Simulation summary

antiperovskite Ca3SnO (#221) (uniaxial strain ∥ [111]: -3%) was studied in DFT-HSE06, where its calculated electronic band gap equals 0.4 eV.
trigonal Ga2AlN2As (#156) (under 4 GPa) was studied in DFT-r2SCAN, where its density of states within about 0.4 eV of the Fermi energy equals 0.104 states/eV per atom.
Within r²SCAN+rVV10, orthorhombic LuNbO4 (#36) is found to have an electron effective mass m* of 1.48 mₑ.
hexagonal HfReSi (#189) was studied in DFT-r2SCAN, where its phonon resistivity ρ_ph perpendicular to c at T = 300 K equals 81.52 uOhm cm, its c-axis electron-phonon resistivity at 300 K equals 25.51 uOhm cm, its electron-phonon coupling constant λ equals 0.224 and its electronic mean free path ℓ at 300 K equals 8.162 nm.
In2SbBi (P-4m2) was studied in DFT-r2SCAN, where its lattice parameter a equals 4.713 Å, its unit-cell parameter c equals 6.640 Å, its crystallographic density D_x equals 6.309 g/cm³ and its average nearest-neighbor distance ⟨d_NN⟩ equals 2.870 Å.
Within MACE-MPA-0 (machine-learned potential), monoclinic SnZrSi2O7 (#5) is found to have a formation energy per atom of -2.8 eV/atom.
Within HISS, LaYPt2 (Amm2) (+1.6% biaxial strain in the (001) plane, other dimensions held) is found to have a calculated electronic band gap of 0.0 eV.
Within r²SCAN+D3(BJ), Ga4AlN2As3 (R3m) is found to have a density of states within about 0.2 eV of the Fermi energy of 0.093 states/eV per atom.